Computed values

| Compound | System | Theory | Remark | dTS(Si-Cl), breaking bond [angstrom] | Absolute value of the transition-state imaginary frequency, frozen slab [cm-1] | Q_ads^TS (Bader, net) [e] | ZPE(TS) − ZPE(reactant state) [eV] |
|---|---|---|---|---|---|---|---|
| dissociation of SiHCl3* into SiHCl2* and Cl* on the Si-terminated C54 TiSi2(111) surface precovered with 13.2 F atoms/nm² | in-plane cell area 1.36 nm² | rev-vdW-DF2 | the surface itself rearranges; counts from the reactant's rearranged layer; the search may have missed a lower arrangement of the layer; may include a further rebuilding of the surface; the layer is metastable; further bonds break past the saddle | 3.29 | 20 | -0.41 | -0.09 |